An F atom (bonded to Ru of the surface; one of 2 alike) of reacted XeF2 (split into Xe (on Ru) and 2 × F (on Ru)) on Ru(0001)-(2×2) with 0.25 ML of O in hcp sites (surface coverage 0.99 nm⁻²) was studied in RPBE ΔSCF on r²SCAN+rVV10 geometries (remark: not checked against measurements; other products may be lower), where its F 1s CLS vs. Xe-bonded F in gas-phase XeF2 (WF of the adsorbate-free surface added) equals -4.14 eV.
An F atom (bonded to Si of the surface; one of 3 alike) of reacted SF6 (split into F3S (on Ni) and 3 × F (on Si)) on clean NiSi(010) surface (indexed in Pnma with b as the shortest axis) (surface coverage 0.89 nm⁻²) was studied in PBEsol ΔSCF on r²SCAN+rVV10 geometries (remark: not checked against measurements; the thin slab distorts; the surface is metastable, as it has a lower form; other products may be lower), where its F 1s CLS vs. S-bonded F in gas-phase SF6 (WF of the adsorbate-free surface added) equals -5.01 eV.